First-principles data

## aqueous-phase reaction between CH3C(O)OOH and Si(OH)(GeH3)2(SiH3) forming CH3COOH and Si(OH)(GeH3)(SiH3)(OGeH3), undissociated molecules at 1 mol/L in pure water, no explicit solvent
ωB97M-V/SMD//B3LYP-D4 results
remark: checked against only a few measurements
Gibbs energy of reaction at 25 °C: -448.2 kJ/mol
electronic energy of reaction: -453.3 kJ/mol